DFT results

## OH-terminated m-ZrO2(-111) (4.5 bridging OH nm⁻²), O atom (bonded to H and C, and to Zr of the surface; donating an H bond to O) of intact adsorbed CF3COOH, 0.75 nm⁻² coverage
PBEsol ΔSCF on r2SCAN+rVV10 geometries results
remark: not checked against measurements; at best metastable, as a reacted form is lower; a bond of the surface opens
O 1s BE shift (ref. O bound to H and C in CF3COOH gas): -4.03 eV

## ordered Hf0.5Zr0.5O2 (No. 7), Al-on-Zr substitution complexed with an Al-on-Zr substitution, polar orthorhombic phase, Hf and Zr in alternate (001) planes, charge -1, spin 1/2, about C1 symmetry, nucleus: Al with 5 O at 1.86 to 2.20 Å, part of the defect, 2.74 Å from the atom with the most spin
r2SCAN on HSE06 geometries results
remark: this charge is never the stable one
²⁷Al quadrupolar coupling constant: 6.51 MHz
site spin magnetisation (Voronoi-cell integration): -0.002 electrons

## monoclinic HfO2 (P21/c), N on O's site next to Sr on Hf's site, in its lowest form at each charge
DFT-HSE06 results
remark: not checked against measurements
ΔV_rel (q = +2, E_F = E_V): 12.6 Å³
ΔV_rel (q = +2, E_F = E_C): 12.7 Å³

## anatase TiO2 (I41/amd), Ru migration by the interstitial mechanism, path: the lowest for long-range travel, charge +2
DFT-r2SCAN results
remark: not checked against measurements
migration energy E_m at ΔV/V_0 = -1.5% (hydrostatic): 1.589 eV
migration energy E_m at ΔV/V_0 = +1.5% (hydrostatic): 1.579 eV
hopping barrier for (001) biaxial strain of -2%: 1.619 eV
hopping barrier for (001) biaxial strain of +2%: 1.459 eV
activation energy for migration in the most favorable orientation, uniaxially stressed along [100] to -1% strain: 1.588 eV
activation energy for migration in the most favorable orientation, uniaxially stressed along [100] to +1% strain: 1.553 eV